Simulation summary

| Compound | Space group | Method | Result |
|---|---|---|---|
| SrAg2GeSi | I4mm | PBEsol | elastic stiffness coefficient c33 137.4 GPa; elastic stiffness coefficient c44 49.65 GPa; polarization-averaged intraband plasma energy 5.365 eV; Drude plasma frequency for light polarized in the basal plane 4.978 eV; Drude ħω_p (c-axis component) 6.065 eV; mean ρ0 × λ over crystal directions 14.88 10⁻¹⁶ Ω m² |
| Hg3PbSe4 | P-43m | r²SCAN+rVV10+SOC | mean atomic volume 31.1 Å^3/atom |